First-principles data

Cs2TlTiCl6 (R-3), neutral Tl interstitial, 30-atom cell by r²SCAN+rVV10 -> calculated largest Eg near the Fermi energy 1.964 eV, calculated energy gap between occupied and unoccupied states 0.024 eV
MgZrSn (P4/nmm) by PBEsol -> density of states within about 0.2 eV of the Fermi energy 0.476 states/eV per atom, VRH shear modulus G 35.80 GPa, VRH Young's modulus 94.02 GPa, elastic stiffness constant C11 123.5 GPa, elastic stiffness constant C12 96.92 GPa, elastic stiffness constant C13 36.69 GPa
Ag4Al3 (R3m), (11-20) surface, 5.8 Å film by SCAN+rVV10 -> workfunction 4.32 eV
cubic Laves phase YbAl₂, neutral missing Al atom, 24-atom cell, Yb-rich by HSE06 (remark: doubtful: it includes the strain energy of another functional's geometry) -> E_f 1.01 eV